First-principles data

transition-state theory on optB88-vdW//r2SCAN+rVV10 run on H-capped silicon (100)-(2×1) surface, one H on each atom of the dimers, HfCl4 adsorbed on a full inhibitor layer of butylphosphonic acid (bound by BuPO3H2 + H* → PC4H10O3* + H2; 5.1 per nm²), lateral cell area 1.18 nm², under 10 Pa of gas (remark: not checked against measurements; with estimated vibrations) finished: log10 of the fractional coverage of physisorbed or chemisorbed intact molecules in equilibrium with the gas at 250 °C, not counting reactions = -6.9